cubic perovskite BaO3Pb | SevenNet-l3i5 (machine-learned potential) | bulk modulus: 103 GPa
ordered Li2TiSn0.5Si0.5O5 in P-4m2 | WC | orientationally averaged effective hole mass (harmonic average): 1.589 m₀
MnFe in P4/mmm | PBEsol (remark: doubtful) | electronic DOS in a window of about ±0.2 eV centered on the Fermi energy: 1.476 states/eV per atom | average electron speed at the Fermi level: 3.303 10⁵ m/s
ordered W0.5Mo0.5Ge0.5Si1.5 in Cm | PET-MAD-S 1.6 (machine-learned potential) | volume per atom: 13.7 Å^3/atom
Suzuki phase CdCl8Na6 | PBE+D3 | enthalpy of formation: -1.94 eV atom⁻¹
MoTa in Cmmm, +1.6% biaxial strain in the (001) plane, other dimensions held | PBE | avg. NN distance r_NN: 2.776 Å | shortest bond length from Mo to its first coordination sphere: 2.776 Å | maximum first-shell bond length around molybdenum: 2.885 Å
ordered Ga0.5Al0.5As0.5Sb0.5 in Pmm2, -3% biaxial strain in the (001) plane | PBE (remark: without LO-TO splitting) | highest-frequency Γ mode without LO–TO splitting: 350 cm^-1
C5Ge2Si4Sn3 in Cm, at 4.5 GPa | PBE | calculated energy gap: 0.00 eV
ordered Hg0.5Zn0.5SnO3 in R3 | PBE | volume per atom: 12.9 Å^3/atom
Al2As2GaP in P3m1 | r²SCAN | mass density: 3.825 g/cc | avg. NN distance r_NN: 2.413 Å | cell length a: 3.965 Å | c-axis length: 9.708 Å | P-site bond length averaged over the 4 nearest neighbours: 2.400 Å
ordered Mg0.5Cd0.5Se in R3m, -0.5% biaxial strain in the (10-10) plane | RPBE | calculated energy gap: 1.32 eV
B3NP2 in Imm2, +3% biaxial strain in the (100) plane | PBEsol | volume per atom: 10.0 Å^3/atom
ordered Ga0.5Al0.5N in P3m1, +2% uniaxial strain along [11-20], other dimensions held | GW (G₀W₀@PBEsol) | calculated energy gap: 4.11 eV
YScGa2O6 in P-3m1 | r²SCAN | volume per atom: 11.7 Å^3/atom
N2TiW in P-6m2, +2% biaxial strain in the (0001) plane, other dimensions held | PBEsol | avg. NN distance r_NN: 2.153 Å | shortest bond length from N to its first coordination sphere: 2.141 Å | maximum first-shell bond length around nitrogen: 2.190 Å
Cs3O8Ta in I-42m | LDA (remark: doubtful) | orientationally averaged effective hole mass (harmonic average): 4.489 m₀
SrCaSn2O6 in Pmma, Pmma order with 33% unlike pairs | MACE-MPA-0 (machine-learned potential) | total energy with respect to the Imm2-ordered phase: 2.698 meV per atom
zinc-blende AlP, +2.25% biaxial strain in the (001) plane, other dimensions held | HSE06 | calculated lowest direct bandgap: 3.557 eV; vs observed: unstrained AlP (F-43m): smallest direct gap = 3.6 eV (298 K, at zone centre)
fcc Zr | PBEsol | cell length a: 4.465 Å | mass density: 6.807 g/cc | avg. NN distance r_NN: 3.157 Å; vs observed: Zr (hexagonal, P63/mmc): density = 6.49 g/cm³
O5TaV in I4mm, on the lattice of TaNbO5 | PBEsol (remark: without LO-TO splitting) | highest-frequency Γ mode without LO–TO splitting: 852 cm^-1
CV in Fm-3m, on the lattice of NbC | MACE-MPA-0 (machine-learned potential) (remark: without LO-TO splitting) | highest-frequency Γ mode without LO–TO splitting: 50 cm^-1
AlCZr2 MAX phase in P63/mmc, -0.5% uniaxial strain along [0001] | r²SCAN | mean transverse normal strain: 0.099 %
ordered W0.5Mo0.5 in Cmmm, +4.5% biaxial strain in the (010) plane, other dimensions held | EAM (force field) | total energy per atom referenced to zero strain: 122.2 meV per atom | mean in-plane stress σ_∥ (positive = tensile): 24.95 GPa
ordered GeS0.25Se0.25Te0.5 in Pm, -1.6% biaxial strain in the (001) plane | optB88-vdW | volume per atom: 26.5 Å^3/atom